formula	symmetry	system	functional	remark	result
Na2AlBS4	C2	-	EV93	-	onset of strong absorption (10 per μm) 4.735 eV; reflectance at 589 nm 14.72 %; refractive index at 589 nm 2.245; extinction coefficient at 589 nm 0.000; refractive index at 193 nm 2.354; extinction coefficient at 193 nm 1.669
lanthanum zinc platinum oxide (La2ZnPtO6)	R-3	-	r2SCAN	-	volume 13 Å³/atom
ZrTiIr2Co2Zn2	P-4m2	substitutional Ta on the Zr site, 1 out of 4	r2SCAN+SOC	doubtful: it includes the strain energy of another functional's geometry	substitution energy 0.3 eV
Ti2NbCu12 intermetallic	I4/m	-	HSE06	doubtful: it includes the strain energy of another functional's geometry	energy of mixing from NbCu4 and TiCu4 in the I4/m structure 8.017 meV/atom
lanthanum yttrium selenide (La6YSe8)	I4/mmm	-	r2SCAN	-	lattice constant a 8.580 Å; lattice constant c 12.13 Å
Pd3Ag2Sn intermetallic	Cmmm	-	r2SCAN+SOC	-	density of states within about 0.2 eV of the Fermi level 0.251 states/eV per atom
scheelite-type strontium molybdate(VI)	-	substitutional As on the Mo site, 1 out of 4	PBEsol	doubtful: two programs disagree under PBEsol	substitution energy 5.4 eV
PtAu5Cu6	Immm	neutral Cu vacancy (next to 7 Au, 4 Cu and 1 Pt), 36-atom cell	PBEsol	-	density of states within about 0.4 eV of the Fermi level 0.267 states/eV per atom
Sc2VAsO8	I-4m2	-	HSE06	-	shear modulus (Hill average) 63.19 GPa; Young's modulus (Hill average) 167.8 GPa; energy of mixing from ScVO4 and ScAsO4 in the I41/amd structure 1.085 meV/atom; Poisson's ratio (Hill average) 0.327; longitudinal speed of sound in a polycrystal 7.771 km/s; transverse speed of sound in a polycrystal 3.937 km/s
erbium titanium silicide (ErTiSi)	P4/nmm	-	PBEsol	-	calculated band gap 0.0 eV
Ag4SbSe4	C2/m	-	rMS-RPBEl	doubtful: it includes the strain energy of another functional's geometry	energy of formation 0.0 eV/atom
SnGe2Se2Te	Cmc2_1	(110) face, slab thickness = 11.4 Å	SCAN	-	electron affinity 3.7 eV
NiAu intermetallic	P4/nmm	(001) face, slab thickness = 6.9 Å	LDA	-	net moment 0.3 μB/atom
barium calcium yttrium oxide (BaCaY4O8)	F-43m	-	r2SCAN	-	transverse speed of sound in a polycrystal 2.911 km/s; elastic Debye temperature 380.7 K
CaAuZn2	Cmcm	-	HSE06	doubtful: it includes the strain energy of another functional's geometry	energy of formation -0.4 eV/atom
cadmium mercury zinc sulfide (CdHgZnS3)	P2_1	substitutional In on the Hg site, 1 out of 6	PBEsol	-	substitution energy 0.0 eV
RuCo4Ni3 intermetallic	Pmm2	-	PET-OMat-S (machine-learned potential)	-	shear modulus (Hill average) 99.61 GPa; Young's modulus (Hill average) 250.3 GPa; Poisson's ratio (Hill average) 0.256; longitudinal speed of sound in a polycrystal 5.649 km/s; transverse speed of sound in a polycrystal 3.234 km/s; elastic Debye temperature 478.4 K
sodium lutetium palladium oxide (NaLuPd6O8)	Pm-3	neutral missing Pd atom, 32-atom simulation cell, with respect to the elemental phases	PBEsol	-	defect formation energy 1.2 eV
InGa2AsSb2	Imm2	-	HSE06	-	calculated smallest direct gap 0.594 eV
TlCl2Br	Cm	2D slab, number of layers: 2	HSE06+D3	-	cleavage energy 0.1 J/m2
ScGaAl2N4	Cmmm	neutral Al-on-Ga antisite, 32-atom cell	r2SCAN	-	mean outward shift of the defect site's first shell of neighbours -0.038 Å; largest shift of a host atom 0.039 Å
Sc2Se	P63/mmc	-	HSE06	-	calculated band gap 0.0 eV
TaHf2S4Te2	Cm	-	rVV10	-	energy of formation -1.1 eV/atom
HfTi3C2N2	P4mm	(110) surface, 10.9 Å film	r2SCAN+SOC	-	work function 3.2 eV
Mg4AlGa3Te4Se6	Cm	-	rev-vdW-DF2	-	energy of mixing from Mg2Ga2Te2Se3 and Mg2Al2Te2Se3 in the P-3m1 structure -0.281 meV/atom
Nb2MoSe4Te2	P3m1	substitutional Ta on the Nb site (site 2 of 2), 12.5% Ta doping	rVV10	doubtful: the cells may differ in a second way, such as a distortion that only some of them made, so their differences needn't come from the stated change	mean distance from the doped site to its 6 nearest neighbours 2.633 Å
BaPt2Ga2	I4/mmm	-	OFR2	-	density of states within about 0.4 eV of the Fermi level 0.539 states/eV per atom
titanium tantalum niobium carbide (Ti4TaNb3C8)	C2/m	neutral missing Ti atom (site 2 of 2), 48 atoms/cell	r2SCAN	-	density of states within about 0.4 eV of the Fermi level 0.262 states/eV per atom
Pt5S3Se6Te	P3m1	neutral S self-interstitial, 45 atoms/cell	r2SCAN+D3(BJ)	-	density of states within about 0.4 eV of the Fermi level 0.219 states/eV per atom
IrRh3 intermetallic	Pm-3m	(111) face, slab thickness = 4.4 Å	optB88-vdW	-	work function 5.3 eV
Ti6Pt7Al16 intermetallic	Fm-3m	substitutional Au on the Pt site (site 1 of 2), 1 out of 7	MS-PBEl	-	substitution energy 1.8 eV
calcium iron iridium oxide (Ca2FeIrO6)	C2/m	neutral missing O atom (3-fold site), 40 atoms/cell	PBEsol	not the ground state	density of states within about 0.4 eV of the Fermi level 0.570 states/eV per atom; spin polarisation near the Fermi level -16.08 %; net spin moment of the cell 13.13 μB; largest spin moment on one atom 2.843 μB